DFT (r2SCAN) run on Al6NbZr (P4/mmm) finished: real part of the relative permittivity at 633 nm = 12, imaginary part of the relative permittivity at 633 nm = 22
DFT (r2SCAN) run on CaAu2In2 (Pnma) finished: Au 5d orbital occupancy per atom = 9.7, occupied Au 5d band center relative to the Fermi level = -4.91 eV, In 5s orbital occupancy per atom = 1.3, occupied In 5s band center relative to the Fermi level = -5.74 eV, In 5p orbital occupancy per atom = 2.5, occupied In 5p band center relative to the Fermi level = -3.08 eV
DFT (r2SCAN) run on AlSc2Si (Amm2) finished: mean Bader charge on scandium atoms = 1.45 e, mean Bader charge on aluminum atoms = -0.41 e, mean Bader charge on silicon atoms = -2.50 e
DFT (r2SCAN) run on HfZn5 (P-62m) finished: ρ × λ (worst axis) = 25.6 ×10⁻¹⁶ Ω m²
DFT (r2SCAN) run on IrNi6Cr (I4/mmm) finished: absolute value of the spin moment μ_S at the Cr site (SOC included) = 2.49 μB, absolute value of the spin moment μ_S at the Ir site (SOC included) = 0.35 μB, net spin moment with SOC = 1.10 μB per formula unit
DFT (r2SCAN) run on Pt2IrHf (P4/mmm) finished: modulus of rigidity = 134 GPa, E-modulus = 345 GPa, Poisson's ratio = 0.29, density = 20 g/cm³, incompressibility K = 268 GPa, elastic anisotropy index Aᵁ = 0.25
DFT (r2SCAN) run on Mg3NaSi4O11F (C2) finished: ΔH_f = -3.07 eV per atom
DFT (r2SCAN) run on ErLaS3 (P21/m) finished: energy spacing of the two uppermost valence bands = 0.07 eV
r²SCAN+rVV10 run on SnAu2BaSe4 (C2221) finished: elastic constant C11 = 75.1 GPa, elastic constant C12 = 31.3 GPa, elastic constant C13 = 32.2 GPa, elastic constant C22 = 41.3 GPa, elastic constant C23 = 19.3 GPa, elastic constant C33 = 44.3 GPa
DFT (r2SCAN) run on Ir5RuSc6 (Cmmm) finished: ΔH_f = -1.06 eV per atom
r²SCAN+U run on Sr4MnFe3O12 (Im-3m) finished: Sr-4d N(E_F) per eV per Sr atom = 0.005, Mn-3d N(E_F) per eV per Mn atom = 0.084, Fe-3d N(E_F) per eV per Fe atom = 0.11, O-2p N(E_F) per eV per O atom = 0.22
DFT (r2SCAN) run on Ca3Pd8Pt (R-3m) finished: colour parameter L* = 82, a* value = 0.00, CIELAB b* (+ yellow, − blue) = 7, C* = 7